[r2SCAN on HSE06 geometries] HfO2 in Pca21, F on O's site next to Ti on Hf's site, charge -1, spin 1, on the O site with 3 Hf at a mean 2.10 Å, about C1 symmetry, nucleus: Ti with 6 O at 2.16 to 2.39 Å and 1 F at 2.20 Å, part of the defect and with the most spin (remark: the electron may be partly the host's own): Voronoi spin population of the atom = 1.603 electrons
[r2SCAN on HSE06 geometries] 4H-SiC in P63mc, S on C's site next to S on C's site, 4H polytype, charge +1, spin 1/2, on the hexagonal site of C and the quasi-cubic site of C, about Cs symmetry, nucleus: Si with 3 C at 1.84 to 1.86 Å and 1 S at 2.29 Å, with the most spin: Voronoi spin population of the atom = 0.251 electrons